Q: What does a mean-field microkinetic model on RPBE//rev-vdW-DF2 (worse than guessing on published processes) give for thermal ALD of CuAl2 on Al-terminated θ-CuAl2(001) from Cu(P(CH3)3)(acac), then Al(CH3)3 (doses: 10 Pa for 2 s then 100 Pa for 10 s, with 5 s purges, acac: acetylacetonate) (remark: this model missed its lab check; the precursor already loosens a ligand as it lands; the model has no sink for the precursor's carbon, so any that stays limits growth; saturation is unsure, as dense layers rebuild the surface; the cycles deposit an excess of the co-reactant's metal, with solid Al2O3 favoured; the co-reactant alone keeps depositing its own metal)?
A: The net GPC (Cu, 400 °C) is 0.00 atoms/nm².